interstitially dissolved O at the Σ5 (210)[001] symmetric tilt GB of fcc Cu (GB coverage of one O atom per 0.14 nm², uniaxial strain along the GB normal at 0 K with no lateral strain, 30-site bicrystal supercell, shortest dimension 3.6 Å, 12 Å between GBs, zero strain at the solute-free bicrystal length, positive in tension) was studied in GGA-PBEsol (remark: not fully relaxed; a rearranged structure's, as it has already given way in part), where its normal stress (at 30% strain) equals 9.6 GPa.